DFT results

Y2ZnSn (space group P2_1/m, #11), (010) slab, thickness t = 6.3 Å / r2SCAN+D3(BJ)-ATM / vacuum work function: 3.46 eV
PtNi2B (space group Cmcm, #63), (001) slab, thickness t = 10.5 Å / r2SCAN+rVV10 / vacuum work function: 4.37 eV
Sc2PdCu2 (space group I4/mmm, #139), (110) slab, thickness t = 11.6 Å / hybrid DFT (HSE06) / vacuum work function: 3.75 eV
HfTaNiSi2 (space group C2/m), (010) surface, 5.7 Å film / r2SCAN+rVV10 / vacuum work function: 4.55 eV
PdTaF6 (space group C2/m, #12), two-dimensional crystal, thickness 1 layer / DFT (r2SCAN) / vacuum work function: 6.13 eV
SnBiSe (space group P3m1, #156), two-dimensional crystal, 2-layer / SCAN (remark: doubtful) / vacuum work function: 3.49 eV
Ag4In5, film, in (100) orientation,, approximately 10 Å thick, with Sn on the outermost In sites / TM / vacuum work function: 4.14 eV
ordered Hf0.75Ti0.25P (space group P3m1, #156), (11-20) slab, thickness t = 5.4 Å / rev-vdW-DF2 / vacuum work function: 4.48 eV
YScTe (space group P4/nmm, #129), (100) slab, thickness t = 10.5 Å / DFT (r2SCAN) / vacuum work function: 3.33 eV
MgFe4Sn6 (space group I-42m), (001) surface, 9.5 Å film / HISS / vacuum work function: 4.48 eV
Ti4Ni2P3 (space group Amm2), (010) surface, 16.1 Å film / hybrid DFT (HSE06) (remark: doubtful: the smearing may have much effect on the result) / vacuum work function: 3.56 eV
MgYPdAg (space group F-43m, #216), (110) slab, thickness t = 21.6 Å / hybrid DFT (HSE06) / vacuum work function: 3.30 eV
Ag2CuInSe4 (space group I-42m, #121), (100) slab, thickness t = 7.1 Å / optB88-vdW / vacuum work function: 5.63 eV
Sn5Se6 (space group C2/m, #12), (010) slab, thickness t = 6.1 Å / DFT-LDA (remark: doubtful) / vacuum work function: 4.72 eV
MoRu3Al2 (space group P4/mmm), (110) surface, 8.4 Å film / vdW-DF3-opt2 / vacuum work function: 4.96 eV
TaMoSi (space group Ima2, #46), (010) slab, thickness t = 6.0 Å / vdW-DF-cx / vacuum work function: 3.80 eV
HfRhAs (space group P-62m), (10-10) surface, 22.9 Å film / r2SCAN+D3(BJ)-ATM / vacuum work function: 3.73 eV
Nb4AlC2As (space group P-6m2), (11-20) surface, 8.0 Å film / AM05 / vacuum work function: 3.45 eV
Ag4Cu (space group Cmcm, #63), (001) slab, thickness t = 8.0 Å / DFT (PBEsol) / vacuum work function: 4.34 eV
tetragonal Cr2B, (101) slab, thickness t = 11.4 Å / DFT (r2SCAN) / vacuum work function: 4.28 eV; vs experiment: Cr2B (phase not stated): work function = 2.46 eV (thermionic emission)
NbPd7 (space group I4/mmm), (100) surface, 9.8 Å film / DFT (r2SCAN) / vacuum work function: 4.77 eV
Ta4Cr, film, in (100) orientation,, slab thickness ca. 7 Å, Miller indices {210} in the underlying cubic lattice, Nb substitution at the outermost Ta positions / SCAN+rVV10 / vacuum work function: 3.96 eV
ordered Sr0.5Ca1.5Ge (space group Pmc2_1, #26), (110) slab, thickness t = 4.3 Å / DFT (PBEsol) (remark: doubtful: the k-mesh, or the interpolation on it, may be too coarse) / vacuum work function: 2.20 eV
TaWReS6, arsenic atom occupying a sulfur lattice site (As(S)) (next to 1 Re and 2 W) in a sheet, 1 in every 30 substituted / DFT (r2SCAN) / vacuum work function: 5.79 eV
TiSnSb (space group Fddd, #70), (100) slab, thickness t = 8.2 Å / DFT (PBEsol) / vacuum work function: 4.19 eV
LaCoPdP2, film, in (110) orientation,, thickness ≈ 8 Å, indexed as {100} in the underlying tetragonal cell, Fe substituted for the outermost Co / hybrid DFT (HSE06) / vacuum work function: 3.89 eV
BaCa2Au2 (space group I4/mmm, #139), (100) slab, thickness t = 7.2 Å / r2SCAN+SOC / vacuum work function: 2.77 eV
YNbN2 (space group P6_3/mmc, #194), (11-20) slab, thickness t = 4.7 Å / HISS / vacuum work function: 3.21 eV
TiS (space group P63/mmc), (11-20) surface, 14.4 Å film / DFT (r2SCAN) / vacuum work function: 3.76 eV
TiTaMo2 (space group P4mm), (110) surface, 4.4 Å film / HISS / vacuum work function: 4.62 eV
TaAu2Cu, film, in (110) orientation,, approximately 8 Å thick, with Ag on the outermost Au sites / HISS+SOC / vacuum work function: 4.10 eV
MnCoSn4 (space group I422, #97), (100) slab, thickness t = 12.9 Å / DFT-LDA / vacuum work function: 4.46 eV